When SnO2 (P42/mnm) with V on 4.17% of the Sn sites (1.1×10²¹ cm⁻³) (periodic array of neutral dopants, at the undoped r2SCAN lattice, no spin-orbit coupling) is calculated with LAK on r2SCAN geometries (remark: not checked against measurements), the band center of the lowest majority-spin V d-derived CB state above the valence-band maximum is 2.39 eV, the lower edge of the lowest majority-spin V d band in the conduction band relative to the VBM is 2.25 eV, the top of the lowest spin-majority V d-derived band in the CB, measured from the VBM is 2.51 eV, the fractional occupation of the lowest-energy majority-spin V d level in the CB is 0.0 % and the localization on V of the lowest majority-spin V d level in the CB is 83 %.
We ran r2SCAN on InGaZnO₄:V (R3m, 11.1% substitution on the In site, [V] = 1.4×10²¹ cm⁻³) (Ga and Zn ordered into separate layers, periodic C1h impurity centers in the neutral charge state, lattice vectors from r2SCAN before doping, SOC off) (remark: not checked against measurements; another form is close in energy, and other methods may prefer it; the relaxation didn't fully converge) and found that its band center of the lowest majority-spin V d-derived CB state above the valence-band maximum is 2.53 eV, its lower edge of the lowest majority-spin V d band in the conduction band relative to the VBM is 2.50 eV, its top of the lowest spin-majority V d-derived band in the CB, measured from the VBM is 2.54 eV, its fractional occupation of the lowest-energy majority-spin V d level in the CB is 0.0 % and its localization on V of the lowest majority-spin V d level in the CB is 86 %.